C₆Ti₅Zr [No. 12], neutral Ti vacancy (site 2 of 3), 36-atom cell, μ_i = μ_i(pure element) by DFT-r2SCAN → defect formation energy 9.14 eV
Mn₂O₆Ti [No. 162], neutral Mn vacancy, 27-atom cell, μ_i = μ_i(pure element) by DFT-r2SCAN (remark: not the ground state) → defect formation energy 10.14 eV